Computed values

compound; symmetry; case; theory; formation energy [eV/atom]
tetragonal ordered PbSn0.5Si0.5As2; No. 121; -; DFT (PBEsol); 0.19
orthorhombic ordered Mg0.2Cd0.4Zn0.4O; No. 21; -; DFT (PBEsol); -1.52
tetragonal CNTa2; No. 123; -; DFT (PBEsol); -0.87
Mo2S2SeTe; -; sheet; DFT (PBEsol); -0.71